DFT results

* Ba4CaZnSi8B4O28 (space group Cm), (010) surface: DFT (r2SCAN) (remark: perhaps lowered by a distortion) surface energy 1.16 J/m2
* AuInO$_2$ (space group R-3m, no. 166), (01-12) surface: DFT (r2SCAN) surface energy 0.78 J/m2